First-principles data

1. alpha-quartz GeO2 [P3121], F on O's site, charge -1, atom: Ge with 3 O at 1.79 to 1.86 Å, 1 F at 1.88 Å and 1 Ge at 2.48 Å, 1.3 Å from the defect: r2SCAN meta-GGA ground-state Bader charge of Ge 2.14 e, change in Ge Bader charge relative to the perfect crystal -0.38 e
2. Si0.5Ge0.5(100)-(2×1), with one H on each dimer atom, surface Ge atom (bonded to H and 2 Ge, and to Al of the adsorbate; 0.2 Å above the adsorbate-free surface's top heavy atom) beside reacted AlMe2(OiPr) (inserted into a surface Ge-Si bond), coverage 0.82 per nm²: r²SCAN on r²SCAN+rVV10 geometries (remark: one random arrangement of the alloy; other products may be lower) ground-state Bader charge of Ge -0.18 e, QTAIM charge of Ge in the presence of the core hole, including the hole's charge -0.29 e